Calculated properties

Calculations on La₂TiRuO₆ (P4/mmm, #123) (at 6 GPa) with GGA-PBEsol yield a volume per atom of 12 Å^3/atom.

Calculations on In₂SbI (P6₃mc, #186) with PET-OMat-S+D3(BJ) (machine-learned potential) yield a G_VRH of 7.54 GPa, a Young's modulus (Voigt–Reuss–Hill average) of 19.70 GPa, a C11 of 32.65 GPa, a C12 of 12.72 GPa, a C13 of 6.60 GPa and a C33 of 36.12 GPa.

With GGA-PBEsol, we obtain for Co₃Cu₂ (C2/m, #12) (-0.8% biaxial strain in the (100) plane) a density of states N(E) averaged over approximately E_F ± 0.2 eV of 1.034 states/eV per atom, a spin polarization around the Fermi energy of -68.09 %, a largest local magnetic moment (spin contribution) of 1.611 μ_B, an E_strain of 1.307 meV atom⁻¹ and an avg. in-plane stress (+ = tension) of -1.985 GPa.

With GGA-PBEsol, we obtain for MnZn (Pm-3m, #221) (remark: doubtful) a Poisson's ratio from the Hill-averaged bulk and shear moduli of 0.365.

Calculations on SrCa₂F₆ (P-3m1, #164) (-1.2% biaxial strain in the (0001) plane) with GGA-PBEsol yield a lowest optical phonon frequency at Γ (imaginary shown as negative) of 96.69 cm-1 and a mean clamped-ion dielectric constant of 2.323.

Calculations on Y₂CuO₄ (I4/mmm, #139) (at 8 GPa) with GGA-PBE yield a volume per atom of 12 Å^3/atom.

With GGA-PBE, we obtain for In₂GaAlO₆ (R3, #146) (-2.4% uniaxial strain along [1-100]) an E_strain of 5.096 meV atom⁻¹ and a stress along the uniaxial loading direction (positive for tension) of -6.049 GPa.

Calculations on Fe4N (P-43m) with GGA-PBEsol yield a density of states N(E) averaged over approximately E_F ± 0.2 eV of 1.189 states/eV per atom, a spin polarization around the Fermi energy of -60.05 % and a largest local magnetic moment (spin contribution) of 1.585 μ_B. When Fe4N (Pm-3m) is measured, the ordered moment is 3 μB (for Fe, corner site).